Computed values

Within DFT (r2SCAN), Ir6Zn3ZrAl2 in Immm, #71 is found to have a lowest optical phonon at the zone centre (negative if imaginary) of 86.81 cm⁻¹. ZnMoO4 in I41/a was studied in PET-MAD-S 1.6 (machine-learned potential), where its lowest optical phonon at the zone centre (negative if imaginary) equals -42.23 cm⁻¹. Within PET-OMat-S (machine-learned potential), BaFe2Sb2 in I4/mmm, #139 (remark: not the ground state) is found to have a lowest optical phonon at the zone centre (negative if imaginary) of 76.34 cm⁻¹. Within hybrid DFT (HSE06), ScZr2ZnN in P4/mmm, #123 is found to have a lowest optical phonon at the zone centre (negative if imaginary) of 136.3 cm⁻¹. Ag2LaPtGa in I4mm was studied in DFT (PBEsol), where its lowest optical phonon at the zone centre (negative if imaginary) equals 87.22 cm⁻¹, its resistivity from phonons at 300 K (in the basal plane) equals 21.55 μΩ cm, its resistivity from phonons at 300 K (along c) equals 21.93 μΩ cm, its electron-phonon coupling constant λ equals 0.279 and its electrons' mean free path at 300 K equals 9.393 nm. MgGa2TiO6 in R3, #146 (on the lattice of MgAl2TiO6) was studied in hybrid DFT (HSE06), where its lowest optical phonon at the zone centre (negative if imaginary) equals 185.0 cm⁻¹. Ba4Zr3O10 in I4/mmm, #139 was studied in HISS, where its lowest optical phonon at the zone centre (negative if imaginary) equals 58.60 cm⁻¹. FrScTe2 in P6_3/mmc, #194 was studied in r2SCAN+D3(BJ), where its lowest optical phonon at the zone centre (negative if imaginary) equals 31.67 cm⁻¹, its mean electronic relative permittivity equals 7.233 and its long-wavelength refractive index (mean over directions) equals 2.689. Sc3GeSe2 in Immm, #71 (+3% uniaxial strain along [100]) was studied in MACE-MPA-0 (machine-learned potential), where its lowest optical phonon at the zone centre (negative if imaginary) equals 95.73 cm⁻¹. Within MACE-MPA-0 (machine-learned potential), TaRhIrAl in Pmmm, #47 is found to have a lowest optical phonon at the zone centre (negative if imaginary) of -33.42 cm⁻¹. Within DFT (PBEsol), Ru4PtAl5 in P4/mmm, #123 is found to have a lowest optical phonon at the zone centre (negative if imaginary) of 69.72 cm⁻¹, a resistivity from phonons at 300 K (in the basal plane) of 9.623 μΩ cm, a resistivity from phonons at 300 K (along c) of 19.79 μΩ cm, an electron-phonon coupling constant λ of 0.324 and an electrons' mean free path at 300 K of 8.775 nm. Within DFT (PBEsol), Al3GaN4 in P-4m2, #115 is found to have a lowest optical phonon at the zone centre (negative if imaginary) of 181.5 cm⁻¹, a mean lattice thermal conductivity at 300 K of 115.4 W/(m K), a lattice thermal conductivity across the c axis at 300 K of 139.1 W/(m K), a lattice thermal conductivity along the c axis at 300 K of 68.04 W/(m K) and a mean lattice thermal conductivity at 300 K with a single isotope of each element of 119.6 W/(m K). Within hybrid DFT (HSE06), CaF2-type PtAl2 (+3.38% shear strain between [001] and [110]) is found to have a lowest optical phonon at the zone centre (negative if imaginary) of 228.1 cm⁻¹. TlMgZnBO3Br2 in R3, #146 was studied in DFT (PBEsol), where its lowest optical phonon at the zone centre (negative if imaginary) equals 26.83 cm⁻¹, its mean electronic relative permittivity equals 3.192, its long-wavelength refractive index (mean over directions) equals 1.786 and its birefringence (extraordinary less ordinary index) equals -0.066. Within DFT (PBEsol), In4AlSb5 in I-4m2, #119 is found to have a lowest optical phonon at the zone centre (negative if imaginary) of 34.13 cm⁻¹. CaMgLi in I4mm, #107 was studied in PET-OMat-S (machine-learned potential), where its lowest optical phonon at the zone centre (negative if imaginary) equals 148.0 cm⁻¹.